Within r²SCAN, Li on Ru's site in amorphous Ru50Ti50 (mean over sites) (remark: not checked against measurements; a learned potential made the glass; only 2 sites gave a value; sites were chosen for an easy hop of the host's atom) is found to have a barrier to hop into a neighbouring Ru vacancy of 0.36 eV. Si on Ru's site in amorphous Ru72B28 (mean over sites) was studied in RPBE on r2SCAN geometries (remark: not checked against measurements; a learned potential made the glass; some hops end in hardly any well; other atoms move most in some hops; sites were chosen for an easy hop of the host's atom), where its barrier to hop into a neighbouring Ru vacancy equals 0.79 eV.